DFT results

r²SCAN+rVV10 predicts that the reaction O-H* + WF6 → O-WF5* + HF (first ligand exchange) on non-crystalline InGaZnO₄ with 6.9 surface OH per nm² (1.16 nm² cell) (remark: not checked against measurements; one patch of a glass that a learned potential made) has a reaction energy at the most stable site found, from separated reactants to separated products of -1.19 eV.

r²SCAN+rVV10 predicts that a single W adatom on 1 ML pseudomorphic Ir/Ru(0001) (remark: this method missed its lab check on metal adatoms; the added element's arrangement is assumed) has an E_ad, free-atom reference (negative for exothermic adsorption) of -6.559 eV.

ωB97M-V//ωB97X-D3(BJ) predicts that gaseous TeI2 (name: tellurium diiodide) has a Te 5p character of the excess-electron orbital in the relaxed anion of 80 %, an I 5p character of the excess-electron orbital in the relaxed anion of 20 % and an RMS radius of the excess-electron orbital in the relaxed anion of 2.1 Å.

r²SCAN+rVV10 predicts that the reaction Si2H6(g) → SiH3* + SiH3* (dissociative adsorption) at two top atoms that surface each other across a trough (bare Si and bare Si) on otherwise H-covered Si(110) (1.25 nm² cell) has a Si-Si distance at the transition state (a bond that the reaction forms, shorter of two) of 2.75 Å, a Si-Si distance at the transition state (a bond that the reaction forms, longer of two) of 2.96 Å, a R(Si-Si) in the transition-state geometry, bond broken of 2.44 Å and a minimum possible magnitude of the imaginary frequency at the saddle point of 271 cm^-1.

rev-vdW-DF2 gives Ir(EtCp)(cod) adsorbed on Ir(211) (cod: 1,5-cyclooctadiene) (remark: this method missed its lab check) a ΔE_ads (negative for stable adsorption) of -4.35 eV and a formation energy w.r.t. Ir(s) + CH₄(g) + H₂(g) of 11.04 eV.

PBE0-D3(BJ) predicts that gaseous Al(dmp)3 (dmp: 3-dimethylaminopropyl) has a molecular dipole of 0.51 D, an orbital energy of the HOMO of -5.89 eV, a calculated HOMO–LUMO gap of 5.67 eV, an E_ZPE of 1326.1 kJ mol⁻¹, a standard molar entropy at 298 K of 666 J/(mol K) and a harmonic frequency of the strongest IR band of 2934 cm^-1.

HISS gives S at the O position (S_O) in m-zirconium oxide (on the O site with 3 Zr neighbours at a mean 2.09 Å, net spin 1 μB at charge +3 and 0 μB at charge +2, in a metastable form at charge +2) (remark: it has rearranged away from the named sites; one charge is never the lowest (negative U); this method missed its lab check) a (3+/2+) triple donor level above the valence band of 1.48 eV and a (3+/2+) triple donor level below the conduction band of 4.65 eV.

ωB97M-V//ωB97X-D3(BJ) gives gaseous CHF2 (name: difluoromethyl radical) a proportion of C 2p character in the vertically ionised molecular orbital of 58 %, a proportion of F 2p character in the vertically ionised molecular orbital of 26 %, a proportion of C 2s character in the vertically ionised molecular orbital of 9 %, a vacated-MO fraction outside the free atoms' occupied AO shells (vertical ionization) of 5 % and an rms radius of the orbital vacated by ionization without geometry relaxation of 1.2 Å.